Calculated properties

Formula; Symmetry; Case; Functional; Remark; Result; lab value
rhombohedral MoAl5; R-3c, #167; platinum at the molybdenum position, 1 in every 8 substituted; optB88-vdW; -; electronic DOS in a window of about ±0.4 eV centered on the Fermi energy 0.305 states/eV per atom; -
trigonal Ba2SnTe3; P-3m1, #164; (11-20) surface plane, 7.1 Å slab; MACE-MPA-0 (machine-learned potential); -; surface energy σ 0.44 J/m²; -
HfO2; Pbcn; -; DFT-LDA; doubtful: it includes the strain energy of another functional's geometry; formation energy -3.95 eV atom⁻¹; HfO2 (phase not stated): formation enthalpy -1118 kJ/mol (298 K)
tetragonal CaPdCuGa2; I-4m2, #119; (100) surface plane, 4.2 Å slab; DFT-LDA; -; E_vac − EF 4.03 eV; -
orthorhombic CaPbMoO5; Imm2, #44; -; ωB97X; -; median ħω of optical transitions 12.96 eV; -
cubic CdTe; -; palladium at the cadmium position, 1 in every 16 substituted; r2SCAN meta-GGA; doubtful; calculated largest spacing between adjacent energy levels near the Fermi level 0.743 eV; undoped CdTe (zinc blende, F-43m): band gap 1.5 eV
trigonal Ba3SrPt2O9; P-3m1, #164; cesium at the barium position (9-fold site), 1 in every 6 substituted; GGA-PBEsol; -; substitutional energy 3.93 eV; -
monoclinic Sn2TiTe2Se4; C2/m, #12; -; MACE-MPA-0 (machine-learned potential); doubtful: it includes the strain energy of another functional's geometry; mixing enthalpy with respect to P-31m Sn2TiSe6 and P-31m Sn2TiTe6 9.485 meV atom⁻¹; -
orthorhombic Ag2SnSSe2; Cmc21, #36; (010) surface plane, 10.9 Å slab; r²SCAN+rVV10; -; surface energy σ 0.37 J/m²; -
Hf2Zr2S3Se5; P1; neutral Zr interstitial, 48-atom cell; DFT-LDA; -; calculated energy separation between the highest filled and lowest empty states 0.000 eV; -
ScZrSi; P4/nmm; (100) surface, 16.0 Å film; GGA-PBEsol; -; electronic DOS in a window of about ±0.2 eV centered on the Fermi energy 0.979 states/eV per atom; -
orthorhombic Ti7WCu8; Amm2, #38; neutral titanium monovacancy (site 5 of 5), calculated in a cell of 32 atoms; GGA-PBEsol; -; electronic DOS in a window of about ±0.4 eV centered on the Fermi energy 0.646 states/eV per atom; -